Calculated properties

Task: estimate the HSE06 result for a neutral C-on-N antisite defect in a sheet of NiCuC4N4 (calculated in a cell of 20 atoms) (remark: doubtful).
Answer: calculated maximum bandgap in the neighbourhood of the Fermi energy 1.373 eV

Task: estimate the MGGAC result for a Pb dopant on a Bi site (site 2 of 2) in SrBi2HfO6 [R3, no. 146] (1/6 substitution).
Answer: calculated maximum bandgap in the neighbourhood of the Fermi energy 2.692 eV and calculated E_LUMO − E_HOMO 0.145 eV

Task: estimate the GW (G0W0@r2SCAN) result for Pb7SnSe8 [P-1, no. 2].
Answer: calculated maximum bandgap in the neighbourhood of the Fermi energy 0.527 eV and calculated E_LUMO − E_HOMO 0.527 eV

Task: estimate the TM result for P substituting for Se (site 1 of 2) in Cu3Ga3Se2Te4 [Cc] (1 in 4).
Answer: calculated maximum bandgap in the neighbourhood of the Fermi energy 0.511 eV and calculated E_LUMO − E_HOMO 0.000 eV